Calculated properties

CdHg2Se5Zn2 (100) (I-4m2), 8.3 Å film by HISS -> calculated minimum direct band gap 2.050 eV
KNaO2Zn (110) (C2/c), 9.7 Å film by DFT-HSE06 -> calculated minimum direct band gap 2.708 eV
RbLiBr2 (P4/nmm), (001) surface, 9.6 Å film by WC -> calculated minimum direct band gap 4.295 eV
Al2As4In3P (Imm2) by DFT-HSE06 -> calculated minimum direct band gap 1.351 eV
Pt3S2Se3Te (Cm), free-standing 2D crystal, 1 layer by DFT-r2SCAN -> calculated minimum direct band gap 1.517 eV
K2RbSb3Sn (010) (Cm), 8.6 Å film by DFT-HSE06 -> calculated minimum direct band gap 0.397 eV
potassium hexafluoronickelate(IV) (Fm-3m), (110) slab, 5.7 Å film by HISS -> calculated minimum direct band gap 5.670 eV
cadmium selenide (101) (P42/mnm), 11.2 Å film by HISS -> calculated minimum direct band gap 2.522 eV; vs lab value: bulk CdSe (P63mc): band gap 1.8 eV (0 K)